{"formula": "gaseous HfH(NMe2)⁺", "case": "doublet, cation of: (dimethylamido)hydridohafnium", "xc": "ωB97X-D3(BJ)", "zero-point vibrational energy [eV]": 2.384}
{"formula": "gaseous Ta(NtBu)(NMe2)⁻", "case": "doublet, anion of: (tert-butylimido)(dimethylamido)tantalum", "xc": "ωB97X-D3(BJ)", "zero-point vibrational energy [eV]": 5.621}